Calculated properties

Sr2SnPbO6 in Pmm2 by PBEsol -> cell parameter a 4.122 Å, b-axis length 8.315 Å, lattice parameter c 4.204 Å, theoretical density 6.880 g/cm³, mean nearest-neighbour distance 2.167 Å, shortest interatomic distance involving Pb 2.056 Å